Computed values

With LAK on r2SCAN geometries, we obtain for a Ga atom (with a share of the trapped electrons; neighbours O at 1.92, 1.93, 1.97 and 2.11 Å; nearest metal Ga at 2.50 Å; 1.78 Å from the defect) at an O vacancy holding one H (charge -1; as H on metal; the missing O was bonded to 3 Ga; nearest metals Ga at 1.8 Å, Ga at 1.8 Å, Ga at 2.0 Å, Ga at 3.3 Å and Ga at 3.6 Å) in amorphous In-Ga oxide (In:Ga = 1:5) (remark: such values missed their lab check; a learned potential made the glass; metals trap two of the electrons, and in HSE06 such forms are almost never as stable as charge +1) a quadrupole coupling C_Q of ⁷¹Ga of 23.7 MHz and a field-gradient asymmetry η of 0.78.
Calculations on the gas-phase dissociative ionization e⁻ + TiCl3(Me-amd) → TiCl2(Me-amd) + Cl⁺ + 2 e⁻ (Me-amd: N,N'-dimethylacetamidinato) with PBE0-D3(BJ)//ωB97X-D3(BJ) (remark: not checked against measurements) yield a thermochemical threshold energy at 0 K of 16.30 eV.
Calculations on NbN in #225 (shear plane (110), shear direction [001], remaining stresses zero) with r2SCAN (remark: in r2SCAN the structure is unstable, or nearly so, even before it's strained) yield a strain normal to the plane (at 1.4% shear strain) of 0.0 %, a strain normal to the plane (at 3.5% shear strain) of 0.0 %, a strain normal to the plane (at 7% shear strain) of 0.2 %, a strain normal to the plane (at 10.5% shear strain) of 0.5 %, a strain normal to the plane (at 14% shear strain) of 0.6 % and a strain normal to the plane (at 14.9% shear strain) of 0.7 %.
With r2SCAN molecular dynamics, we obtain for the recoil ejection of TiH from the surface of initially bare TiN(100), then modified (added H: 5.6 per nm²) (kick along the outward normal to the group TiH as a whole with ligands that it shared with its neighbours, which has 4 Ti-N and 3 H-Ti bonds to the surface and whose Ti lies 2.37 Å below the highest atom, 0.71 nm² cell at 0 K) (remark: not checked against measurements) an outward kinetic energy left to the TiH once it has escaped (estimated after a recoil of 9.044 eV) of 0.32 eV and an outward kinetic energy left to the TiH once it has escaped (estimated after a recoil of 12.59 eV) of 3.74 eV.